DFT results

r2SCAN run on YAg₂Si₂ (No. 139), isolated Mn solute atom (remark: it replaces Ag) finished: heat of solution at saturation = 0.21 eV, change of volume = -3.0 Å³ per solute atom, solute moment = 3.5 μB
r2SCAN run on TiAl3 (I4/mmm), dilute Ag solute (remark: it replaces Al) finished: heat of solution at saturation = 0.34 eV, change of volume = 2.3 Å³ per solute atom
r2SCAN run on Fe₇Al (No. 139), isolated Ga solute atom (remark: it replaces Al) finished: heat of solution at saturation = -0.02 eV, change of volume = 0.1 Å³ per solute atom, solute moment = -0.1 μB
r2SCAN run on ThSi2-type YSi₂, isolated Nb solute atom (remark: it replaces Si) finished: heat of solution at saturation = 2.65 eV, change of volume = 9.6 Å³ per solute atom, strongest binding with a neighbouring vacancy = 0.91 eV
r2SCAN run on BaAu₂ (No. 191), isolated La solute atom (remark: it replaces Ba) finished: heat of solution at saturation = 0.43 eV, change of volume = -10.7 Å³ per solute atom
r2SCAN run on L12 ScAl3 (Pm-3m), dilute Hf solute (remark: it replaces Sc) finished: heat of solution at saturation = -0.01 eV, change of volume = -1.9 Å³ per solute atom
r2SCAN run on Ni3B (Pnma), dilute N solute on B's site finished: heat of solution at saturation = 2.63 eV, change of volume = 0.2 Å³ per solute atom
r2SCAN+rVV10 run on Eu₃InO (No. 221), isolated Cu solute atom (remark: it replaces In) finished: heat of solution at saturation = 0.40 eV, change of volume = -6.6 Å³ per solute atom, solute moment = 0.2 μB
r2SCAN run on CaCo₂Ge₂ (No. 139), isolated Ni solute atom (remark: it replaces Co) finished: heat of solution at saturation = 0.08 eV, change of volume = 1.2 Å³ per solute atom, solute moment = 0.1 μB
r2SCAN run on Mo₉Se₁₁ (No. 176), isolated Au solute atom (remark: it replaces Se) finished: heat of solution at saturation = 0.71 eV, change of volume = -5.1 Å³ per solute atom
r2SCAN run on ZrPtGe (No. 62), isolated S solute atom (remark: it replaces Ge) finished: heat of solution at saturation = 2.10 eV, change of volume = -0.4 Å³ per solute atom
r2SCAN run on Ba₂Ir₃O₉ (No. 197), isolated Ti solute atom (remark: it replaces Ir) finished: heat of solution at saturation = 1.30 eV, change of volume = -1.3 Å³ per solute atom
r2SCAN run on Ti₆O (No. 163), dilute N(O) center finished: heat of solution at saturation = 0.03 eV, change of volume = 1.0 Å³ per solute atom
r2SCAN run on B33 TiNi (Cmcm), dilute Si solute (remark: it replaces Ni) finished: heat of solution at saturation = 0.88 eV, change of volume = 3.0 Å³ per solute atom
r2SCAN run on Chevrel-phase SrMo₆S₈, isolated Au solute atom (remark: it replaces S) finished: heat of solution at saturation = 0.99 eV, change of volume = 1.6 Å³ per solute atom
r2SCAN run on eta-Ti₄Ni₂O, isolated Sr solute atom (remark: it replaces Ti) finished: heat of solution at saturation = 3.23 eV, change of volume = 13.3 Å³ per solute atom